{"compound": "TaWS₃Se", "system": "selenium-site bromine in a sheet, 16.7% Br substitution", "method": "LDA", "density of states within about 0.4 eV of the Fermi energy [states/eV per atom]": 0.410}
{"compound": "Mg₄AlSb", "space_group": "R3̄m, No. 166", "system": "neutral vacancy on the antimony sublattice, 24-atom supercell, referenced to the pure elements", "method": "PBEsol", "remark": "doubtful", "formation energy E_f [eV]": 2.34}